Computed values

| Crystal | System | Method | Remark | Result |
|---|---|---|---|---|
| a shorted capacitor of polar (Pca21) ZrO2 (001) between RuAl(110) electrodes | 8 cation planes thick, CsCl-type RuAl strained to fit the film, abrupt single-domain model, polarization counted from cubic fluorite, polarized from bottom to top, with one O moved from the film's outermost layer into the electrode at the top interface, one per 80 Å², neutral cell, planes counted from the interface that the polarization points away from | r²SCAN+rVV10 | not checked against measurements | mean QTAIM charge of the cations in cation plane 7 2.67 e; mean QTAIM charge of the cations in cation plane 8 2.27 e |
| tetragonal PbTiO3 (001) (space group P4mm) grown on SrO-terminated SrRuO3(001) and capped by SrO-terminated SrVO3(001), in short circuit | 17 cation planes thick, ending in TiO2, cubic perovskite SrRuO3 and cubic perovskite SrVO3 strained to fit the film, abrupt single-domain model, polarized away from the top interface, planes counted from the interface that the polarization points away from | r²SCAN+rVV10 | not checked against measurements | mean QTAIM charge of the cations in cation plane 7 2.31 e; mean QTAIM charge of the cations in cation plane 8 1.44 e; mean QTAIM charge of the cations in cation plane 9 2.31 e; mean QTAIM charge of the cations in cation plane 10 1.44 e; mean QTAIM charge of the cations in cation plane 11 2.31 e; mean QTAIM charge of the cations in cation plane 12 1.44 e |
| a shorted capacitor of polar (Pca21) Hf0.5Zr0.5O2 (001) between Ti-ended TiN(111) electrodes | 8 cation planes thick, ordered alloy, rock-salt TiN strained to fit the film, single domain, polarization counted from cubic fluorite, with Sn in place of all the outermost cations at its top interface, polarized toward the top interface, planes counted from the interface that the polarization points away from | r²SCAN+rVV10 | not checked against measurements; an interface reacted | mean QTAIM charge of the cations in cation plane 7 2.65 e; mean QTAIM charge of the cations in cation plane 8 1.11 e |
| a shorted capacitor of wurtzite AlN (0001) between Ru(0001) electrodes | 8 cation planes thick, hcp Ru strained to fit the film, abrupt single-domain model, with 2/3 N added for each outermost cation at its top interface, polarized away from the top interface, planes counted from the interface that the polarization points away from | r²SCAN+rVV10 | not checked against measurements | mean QTAIM charge of the cations in cation plane 7 2.39 e; mean QTAIM charge of the cations in cation plane 8 2.27 e |
| metal–ferroelectric–metal stack (P4mm PbZr0.5Ti0.5O3 (001) film, RhAl (001) electrodes with Rh termination, short-circuited) | 16 cation planes thick, ending in (Zr,Ti)O2 below and PbO above, ordered alloy, CsCl-type RhAl strained to fit the film, abrupt single-domain model, polarized away from the top interface, planes counted from the interface that the polarization points away from | r²SCAN+rVV10 | not checked against measurements; the electrode is strained by up to 5.2% | mean QTAIM charge of the cations in cation plane 7 1.40 e; mean QTAIM charge of the cations in cation plane 8 2.47 e; mean QTAIM charge of the cations in cation plane 9 1.40 e; mean QTAIM charge of the cations in cation plane 10 2.47 e; mean QTAIM charge of the cations in cation plane 11 1.40 e; mean QTAIM charge of the cations in cation plane 12 2.47 e |
| short-circuited LaNiO3(001)/wurtzite GaN(0001)/LaNiO3(001) capacitor with LaO-terminated electrodes | 8 cation planes thick, cubic perovskite LaNiO3 strained to fit the film, single domain, planes counted from the interface that the polarization points away from | r²SCAN+rVV10 | not checked against measurements; an electrode reconstructed; an interface reacted | mean QTAIM charge of the cations in cation plane 7 1.61 e; mean QTAIM charge of the cations in cation plane 8 1.45 e |